Computed values

| formula | system | theory | final-state length of the newly formed Ge–Br bond [angstrom] |
|---|---|---|---|
| Ge(110), with one H on each top Ge atom | etch step (*Ge)(*GeH)2Ge• + Br2(g) → (*Ge)(*GeH)2GeBr + Br(g) (the dangling bond taking Br from Br2), 1.36 nm² cell | r²SCAN+rVV10 | 2.36 |